DFT results

formula & space group & functional & remark & result \\
\hline
RhHf$_{3}$ & Fm-3m & PBEsol & - & elastic stiffness coefficient c$_{44}$ 55.48 GPa; direction-averaged ω$_{p}$ 5.631 eV; orientation-averaged ρλ product 7.056 10⁻¹⁶ Ω m²; VRH Poisson's ratio 0.366; polycrystalline longitudinal sound velocity 3.728 km/s; transverse elastic wave velocity in the polycrystal 1.715 km/s \\
Pd2PtAg & P4/mmm & HSE06 & - & elastic stiffness coefficient c$_{44}$ 61.86 GPa \\
Al$_{2}$Cu$_{2}$Ru & P3m1 & PET-MAD-S 1.6 (machine-learned potential) & - & elastic stiffness coefficient c$_{44}$ 39.93 GPa; VRH Poisson's ratio 0.332; polycrystalline longitudinal sound velocity 5.418 km/s; transverse elastic wave velocity in the polycrystal 2.720 km/s; elastic Debye temperature θ$_{D}$ 373.5 K \\
SnPb$_{3}$STe$_{3}$ & R3m & PET-MAD-S 1.6 (machine-learned potential) & - & elastic stiffness coefficient c$_{44}$ 37.51 GPa; VRH Poisson's ratio 0.270; polycrystalline longitudinal sound velocity 3.122 km/s; transverse elastic wave velocity in the polycrystal 1.752 km/s; elastic Debye temperature θ$_{D}$ 182.3 K \\
PbZr$_{3}$O$_{8}$ & I-42m & PBEsol & - & elastic stiffness coefficient c$_{44}$ 22.17 GPa; VRH Poisson's ratio 0.377; polycrystalline longitudinal sound velocity 5.796 km/s; transverse elastic wave velocity in the polycrystal 2.576 km/s; elastic Debye temperature θ$_{D}$ 382.5 K \\
AlAgSr$_{2}$ & Fm-3m & LDA & - & elastic stiffness coefficient c$_{44}$ 27.85 GPa; VRH Poisson's ratio 0.312; polycrystalline longitudinal sound velocity 3.526 km/s; transverse elastic wave velocity in the polycrystal 1.842 km/s; elastic Debye temperature θ$_{D}$ 202.6 K \\
Al2AsSb & P-4m2 & PET-MAD-S 1.6 (machine-learned potential) & - & elastic stiffness coefficient c$_{44}$ 43.85 GPa; VRH Poisson's ratio 0.259; hardness (Vickers, empirical estimate) 5.018 GPa; polycrystalline longitudinal sound velocity 5.065 km/s; transverse elastic wave velocity in the polycrystal 2.889 km/s; elastic Debye temperature θ$_{D}$ 322.1 K \\
Ga$_{5}$InAs$_{3}$Sb$_{3}$ & P3m1 & N12 & - & elastic stiffness coefficient c$_{44}$ 30.19 GPa; VRH Poisson's ratio 0.250; hardness (Vickers, empirical estimate) 4.960 GPa; polycrystalline longitudinal sound velocity 4.236 km/s; transverse elastic wave velocity in the polycrystal 2.444 km/s; elastic Debye temperature θ$_{D}$ 270.9 K \\
InKSi & P-6m2 & PBEsol & - & elastic stiffness coefficient c$_{44}$ 9.22 GPa; VRH Poisson's ratio 0.231; polycrystalline longitudinal sound velocity 4.069 km/s; transverse elastic wave velocity in the polycrystal 2.405 km/s; elastic Debye temperature θ$_{D}$ 253.2 K \\
Zn$_{2}$CdBe$_{2}$S$_{5}$ & R3m & SevenNet-l3i5 (machine-learned potential) & - & elastic stiffness coefficient c$_{44}$ 26.35 GPa; VRH Poisson's ratio 0.319; polycrystalline longitudinal sound velocity 5.549 km/s; transverse elastic wave velocity in the polycrystal 2.862 km/s; elastic Debye temperature θ$_{D}$ 358.4 K \\
MnCu2Ga & P4/mmm & SevenNet-0 (machine-learned potential) & not the ground state & elastic stiffness coefficient c$_{44}$ 47.29 GPa; VRH Poisson's ratio 0.341; polycrystalline longitudinal sound velocity 4.317 km/s; transverse elastic wave velocity in the polycrystal 2.123 km/s; elastic Debye temperature θ$_{D}$ 301.7 K \\
SnTi$_{4}$CdC$_{2}$ & P-6m2 & PET-OMat-S (machine-learned potential) & - & elastic stiffness coefficient c$_{44}$ 52.00 GPa; VRH Poisson's ratio 0.256; polycrystalline longitudinal sound velocity 5.914 km/s; transverse elastic wave velocity in the polycrystal 3.389 km/s; elastic Debye temperature θ$_{D}$ 453.0 K \\
LuTaC2 & R-3m & PET-OMat-S (machine-learned potential) & - & elastic stiffness coefficient c$_{44}$ 179.6 GPa; VRH Poisson's ratio 0.201; polycrystalline longitudinal sound velocity 5.942 km/s; transverse elastic wave velocity in the polycrystal 3.637 km/s; elastic Debye temperature θ$_{D}$ 513.6 K \\
MgSc2Zn & Fm-3m & HSE03 & - & elastic stiffness coefficient c$_{44}$ 64.12 GPa; VRH Poisson's ratio 0.239; polycrystalline longitudinal sound velocity 5.644 km/s; transverse elastic wave velocity in the polycrystal 3.307 km/s; elastic Debye temperature θ$_{D}$ 396.5 K \\
Na$_{2}$CsBN$_{2}$ & I4/mmm & PET-MAD-S 1.6 (machine-learned potential) & - & elastic stiffness coefficient c$_{44}$ 20.53 GPa; VRH Poisson's ratio 0.260; polycrystalline longitudinal sound velocity 4.557 km/s; transverse elastic wave velocity in the polycrystal 2.595 km/s; elastic Debye temperature θ$_{D}$ 337.3 K \\
Rh$_{3}$Ti$_{2}$Mg & P4/mmm & PET-OMat-S (machine-learned potential) & - & elastic stiffness coefficient c$_{44}$ 62.82 GPa; VRH Poisson's ratio 0.373; polycrystalline longitudinal sound velocity 4.952 km/s; transverse elastic wave velocity in the polycrystal 2.228 km/s; elastic Debye temperature θ$_{D}$ 302.5 K \\
GaNiP & F-43m & r2SCAN & - & elastic stiffness coefficient c$_{44}$ 41.49 GPa; VRH Poisson's ratio 0.393; polycrystalline longitudinal sound velocity 5.271 km/s; transverse elastic wave velocity in the polycrystal 2.215 km/s; elastic Debye temperature θ$_{D}$ 310.2 K \\
tungsten diarsenide & P-6m2 & PBEsol & - & elastic stiffness coefficient c$_{44}$ 55.09 GPa; VRH Poisson's ratio 0.290; polycrystalline longitudinal sound velocity 4.490 km/s; transverse elastic wave velocity in the polycrystal 2.442 km/s; elastic Debye temperature θ$_{D}$ 305.1 K \\
Al$_{2}$CuAgTi$_{2}$ & P-6m2 & EAM (force field) & doubtful: it relaxed to a cell whose proportions differ from the given one's by over 8% & elastic stiffness coefficient c$_{44}$ 10.78 GPa; VRH Poisson's ratio 0.389; polycrystalline longitudinal sound velocity 4.694 km/s; transverse elastic wave velocity in the polycrystal 2.005 km/s; elastic Debye temperature θ$_{D}$ 261.7 K \\
BiIn$_{2}$S & R-3m & PBEsol & - & elastic stiffness coefficient c$_{44}$ 20.55 GPa \\
NiAgCu2 & P4mm & EAM (force field) & - & elastic stiffness coefficient c$_{44}$ 55.73 GPa; VRH Poisson's ratio 0.381; polycrystalline longitudinal sound velocity 4.075 km/s; transverse elastic wave velocity in the polycrystal 1.786 km/s; elastic Debye temperature θ$_{D}$ 253.2 K \\
ordered ScIn$_{0.5}$Ga$_{0.5}$O$_{3}$ & P-3m1 & MACE-MPA-0 (machine-learned potential) & - & elastic stiffness coefficient c$_{44}$ 64.25 GPa; VRH Poisson's ratio 0.370; polycrystalline longitudinal sound velocity 6.457 km/s; transverse elastic wave velocity in the polycrystal 2.929 km/s; elastic Debye temperature θ$_{D}$ 422.5 K \\
SrCa2O3 & P-3m1 & rigid-ion Morse (force field) & - & elastic stiffness coefficient c$_{44}$ 76.61 GPa; VRH Poisson's ratio 0.269; polycrystalline longitudinal sound velocity 6.605 km/s; transverse elastic wave velocity in the polycrystal 3.714 km/s; elastic Debye temperature θ$_{D}$ 502.9 K \\
Ag$_{2}$RhSc & I4/mmm & PET-OMat-S (machine-learned potential) & - & elastic stiffness coefficient c$_{44}$ 61.58 GPa; VRH Poisson's ratio 0.323 \\
ordered In$_{0.8}$Ga$_{0.2}$P & I-4 & MACE-MPA-0 (machine-learned potential) & - & elastic stiffness coefficient c$_{44}$ 41.91 GPa; VRH Poisson's ratio 0.309; hardness (Vickers, empirical estimate) 4.668 GPa; polycrystalline longitudinal sound velocity 5.009 km/s; transverse elastic wave velocity in the polycrystal 2.634 km/s; elastic Debye temperature θ$_{D}$ 298.0 K \\
KLiBeTe2 & P3m1 & PET-OMAD-S+D3(BJ) (machine-learned potential) & - & elastic stiffness coefficient c$_{44}$ 21.25 GPa; VRH Poisson's ratio 0.266; polycrystalline longitudinal sound velocity 3.725 km/s; transverse elastic wave velocity in the polycrystal 2.104 km/s; elastic Debye temperature θ$_{D}$ 239.3 K \\
Hf2Zr2C & P-3m1 & SevenNet-l3i5 (machine-learned potential) & - & elastic stiffness coefficient c$_{44}$ 35.91 GPa; VRH Poisson's ratio 0.321; polycrystalline longitudinal sound velocity 4.064 km/s; transverse elastic wave velocity in the polycrystal 2.086 km/s; elastic Debye temperature θ$_{D}$ 258.2 K \\
AgSrBaGe & R3m & PET-MAD-S 1.6 (machine-learned potential) & - & elastic stiffness coefficient c$_{44}$ 2.10 GPa; VRH Poisson's ratio 0.273 \\
Y2ScInN4 & P4/mmm & PBEsol & - & elastic stiffness coefficient c$_{44}$ 123.7 GPa; VRH Poisson's ratio 0.221; polycrystalline longitudinal sound velocity 7.389 km/s; transverse elastic wave velocity in the polycrystal 4.421 km/s; elastic Debye temperature θ$_{D}$ 616.1 K \\
BiInTe$_{2}$ & R3m & LDA & - & elastic stiffness coefficient c$_{44}$ 22.64 GPa; VRH Poisson's ratio 0.287; polycrystalline longitudinal sound velocity 2.772 km/s; transverse elastic wave velocity in the polycrystal 1.514 km/s; elastic Debye temperature θ$_{D}$ 157.8 K \\
lithium thioindate & P3m1 & PET-OMat-S (machine-learned potential) & - & elastic stiffness coefficient c$_{44}$ 10.29 GPa; VRH Poisson's ratio 0.335 \\
MnFe2Ni & I4/mmm & PET-OMat-S (machine-learned potential) & - & elastic stiffness coefficient c$_{44}$ 120.3 GPa; VRH Poisson's ratio 0.275; polycrystalline longitudinal sound velocity 5.725 km/s; transverse elastic wave velocity in the polycrystal 3.191 km/s; elastic Debye temperature θ$_{D}$ 471.0 K \\